Computed values

Compound  Symmetry  Method  Result
Ba$_2$YAg$_5$S$_6$  #12  r²SCAN+rVV10  volume 22.8 Å³ per atom
Ca3PbSe4  Pmmm  HSE06  calculated least direct gap 2.57 eV; calculated band gap with spin-orbit coupling 1.87 eV
BaY$_2$O$_4$  #62  r2SCAN  elongation of the equilibrium shape 1.11; flatness of the equilibrium shape 1.057; share of the equilibrium shape on its main form of face 22 %; mean surface energy of the equilibrium shape 1.08 J/m²; formation energy of a 5 nm particle -3.450 eV per atom; sphericity of the equilibrium shape 0.93
YB2C2  P4/mbm  r2SCAN  magnetic moment 0.00 μB per atom